Calculated properties

With LAK on r2SCAN geometries, we obtain for an In atom (bonded to 5 O and 1 H; to 6 O without the defect; 1.98 Å from the defect) at an O vacancy holding one H (charge -1; as H on metal; the missing O was bonded to 2 In, 1 Ga and 1 Zn; nearest metals In at 2.1 Å, Ga at 2.1 Å, Zn at 2.2 Å, In at 2.3 Å and Zn at 3.3 Å) in InGaZnO$_4$ in the amorphous phase (remark: such values missed their lab check, which had only other elements; a learned potential made the glass; it may ionize in a larger cell; metals trap two of the electrons, and in HSE06 such forms are almost never as stable as charge +1) a ¹¹⁵In nuclear quadrupole coupling constant (C_Q) of 138 MHz.